When GaB3N2P2 [Cm] is calculated with HSE06@PBE, the calculated lowest direct band-gap energy E_dir is 1.306 eV.
We ran PBE0@PBE on rhombohedral Bi₃SbTe₆ [R-3m, rhombohedral] and found that its calculated lowest direct band-gap energy E_dir is 0.931 eV.
When trigonal Al₂NP [P3m1, trigonal] is calculated with DFT-PBE, the cell volume per atom is 15.3 Å^3/atom.
We ran SevenNet-0+D3(BJ) (machine-learned potential) on orthorhombic AgInAsCl [I2₁2₁2₁, orthorhombic] (remark: doubtful: it relaxed to a cell whose proportions differ from the given one's by over 8%) and found that its cell volume per atom is 27.4 Å^3/atom.
We ran DFT (LDA) on TaSnSe4 [P2/m] (+4.5% uniaxial strain along [001], other dimensions held) and found that its density of states at the Fermi level is 0.533 states/eV per atom and its uniaxial stress σ (positive in tension) is 4.408 GPa.
We ran DFT (r2SCAN) on rhombohedral HgSbSe₂ [R-3m, rhombohedral] and found that its electronic density of states near the Fermi level (within about 0.2 eV) is 0.470 states/eV per atom and its average Fermi velocity is 7.149 10⁵ m/s.
When TiNiGe2Si2 [C2] (at 20 GPa) is calculated with DFT (LDA), the calculated E_g is 0.00 eV.
When trigonal MoSeTe [P-3m1, trigonal] (under biaxial strain of +3% in the (0001) plane) is calculated with DFT (LDA), the lowest q = 0 optical phonon frequency ν_opt (minus sign if imaginary) is 27.93 cm^-1.